Simulation summary

- Al2O3 on cation-terminated In0.5Ga0.5As(001), Ga dangling bond (backed by two As and one O) (charge +1; 0.9 Å into the In0.5Ga0.5As from the interface; nearest its centre are Ga at 0.0 Å, O at 1.8 Å and As at 2.4 Å) in a stack: PBEsol on HSE06 geometries (remark: atoms' shifts narrowly missed their lab check; one small model of the interface; the alloy is an ordered stand-in) initial-state Ga 2p XPS shift produced by the defect at a single atomic site 0.0 Å from its center 1.12 eV, initial-state O 1s XPS shift produced by the defect at a single atomic site 1.8 Å from its center 0.78 eV, initial-state As 3d XPS shift produced by the defect at a single atomic site 2.4 Å from its center 0.48 eV, initial-state As 3d XPS shift produced by the defect at a single atomic site 2.5 Å from its center 0.51 eV, initial-state O 1s XPS shift produced by the defect at a single atomic site 3.0 Å from its center 0.39 eV, initial-state Al 2p XPS shift produced by the defect at a single atomic site 3.0 Å from its center 0.45 eV
- SiO$_2$ on polar-face GaN, Ga dangling bond (backed by three N) (charge +1; 1.1 Å into the GaN from the interface at the Ga face (0001) of GaN; nearest its centre are Ga at 0.0 Å, N at 1.9 Å and N at 1.9 Å) in a stack: PBEsol on HSE06 geometries (remark: atoms' shifts narrowly missed their lab check; one small model of the interface) initial-state ΔBE(Ga 2p) due to the defect (single atom, higher ΔBE of 2 site types 2.9 Å from defect center) 0.69 eV, initial-state Ga 2p XPS shift produced by the defect at a single atomic site 3.0 Å from its center 0.57 eV, mean initial-state Ga 2p core-electron binding energy shift (ΔCEBE) induced by the defect on 5 atoms lying 3.2 Å from its centre 0.48 eV, initial-state Ga 2p XPS shift produced by the defect at a single atomic site 3.4 Å from its center 0.43 eV, initial-state O 1s XPS shift produced by the defect at a single atomic site 3.4 Å from its center 0.53 eV, initial-state N 1s XPS shift produced by the defect at a single atomic site 3.6 Å from its center 0.41 eV
- pseudomorphic Al0.25Ga0.75N on GaN(0001), interstitial H (charge -1; 5.5 Å into the GaN from the interface at the Ga face (0001) of GaN; nearest its centre are H at 0.0 Å, Ga at 1.8 Å and Ga at 1.8 Å) in a stack: PBEsol on HSE06 geometries (remark: atoms' shifts narrowly missed their lab check; one small model of the interface; the alloy is an ordered stand-in) mean initial-state Ga 2p core-electron binding energy shift (ΔCEBE) induced by the defect on 3 atoms lying 1.8 Å from its centre -0.65 eV, mean initial-state N 1s core-electron binding energy shift (ΔCEBE) induced by the defect on 3 atoms lying 2.3 Å from its centre -0.49 eV, mean initial-state N 1s core-electron binding energy shift (ΔCEBE) induced by the defect on 3 atoms lying 2.4 Å from its centre -0.72 eV, mean initial-state Ga 2p core-electron binding energy shift (ΔCEBE) induced by the defect on 3 atoms lying 2.6 Å from its centre -0.31 eV, mean initial-state Ga 2p core-electron binding energy shift (ΔCEBE) induced by the defect on 4 atoms lying 3.8 Å from its centre -0.41 eV